Calculated properties

| formula | case | theory | remark | reaction energy of the ligand's uptake [eV] |
|---|---|---|---|---|
| (110) CuCl | reaction Cu* + Cl* + Hhfac(g) → Cu(hfac)* + HCl(g) at a top Cu atom (originally bonded to 3 Cl), 1.60 nm² slab cell | HSE06-D3(BJ)//r2SCAN+rVV10 | not checked against measurements; the whole slab distorted, so it may not be the real surface | 1.02 |
| ZrF4(-111) in the β phase | reaction ZrH2* + F* + SiH4(g) → ZrH3* + SiH3F(g) at a top Zr atom (originally bonded to 6 F), 1.80 nm² slab cell | r2SCAN+rVV10 | not checked against measurements | 0.87 |
| surface-fluorinated α-Al2O3(0001), 15.3 F nm⁻² | reaction Al(SCH3)2* + F* + CH3SH(g) → Al(SCH3)3* + HF(g) at a top Al atom (originally bonded to 3 O and 3 F), 1.37 nm² slab cell | rev-vdW-DF2//r2SCAN+rVV10 | not checked against measurements; a state may be metastable | 1.64 |
| β-ZrF4(100) with one added ZrF4 unit | reaction Zr* + F* + HBr(g) → ZrBr* + HF(g) at the added Zr atom (originally bonded to 6 F), 1.54 nm² cell | RPBE//r2SCAN+rVV10 | not checked against measurements | 0.40 |
| surface-fluorinated monoclinic HfO2(-111) (F coverage: 18.3 atoms/nm²) | reaction Hf(C2H5)* + F* + Zn(C2H5)2(g) → Hf(C2H5)2* + ZnF(C2H5)(g) at a top Hf atom (originally bonded to 6 F; already out on the surface, 6.3 Å from its lattice site), restructured surface, 1.31 nm² supercell | rev-vdW-DF2//r2SCAN+rVV10 | not checked against measurements; the surface has many rebuilt forms, and lower ones may exist; the surface is metastable, as it has a lower form | 1.19 |
| six-coordinated surface site of GaF3(01-12) | reaction Ga(C2H5)* + F* + Zn(C2H5)2(g) → Ga(C2H5)2* + ZnF(C2H5)(g) at a top Ga atom (originally bonded to 6 F), 2.01 nm² slab cell | HSE06-D3(BJ)//r2SCAN+rVV10 | not checked against measurements; a state may be metastable | 1.09 |
| MnCl2(10-14) | reaction Mn* + Cl* + H2O(g) → Mn(OH)* + HCl(g) at a top Mn atom (originally bonded to 5 Cl), 1.58 nm² cell | rev-vdW-DF2//r2SCAN+rVV10 | not checked against measurements | 0.36 |
| 6-fold site of α-AlF3(01-12) | reaction Al* + PEt3(g) → Al(PEt3)* at a top Al atom (originally bonded to 6 F), 1.92 nm² slab cell | HSE06-D3(BJ)//r2SCAN+rVV10 | not checked against measurements; a state may be metastable | -1.95 |
| YF3(010) with one added YF3 unit | reaction YCl* + F* + HCl(g) → YCl2* + HF(g) at the added Y atom (originally bonded to 6 F), 1.66 nm² cell | HSE06-D3(BJ)//r2SCAN+rVV10 | not checked against measurements | 0.21 |
| (111) CaF2 | reaction Ca* + F* + SiH4(g) → CaH* + SiH3F(g) at a top Ca atom (originally bonded to 7 F), 1.52 nm² slab cell | ωB97M-V//r2SCAN+rVV10 | not checked against measurements | 1.31 |
| amorphous HfOF2 | reaction Hf(C2H5)* + F* + C2H6(g) → Hf(C2H5)2* + HF(g) at a top Hf atom (originally bonded to 6 F), 1.39 nm² slab cell | ωB97M-V//r2SCAN+rVV10 | not checked against measurements; a state may be metastable; one site of one small amorphous model | 2.15 |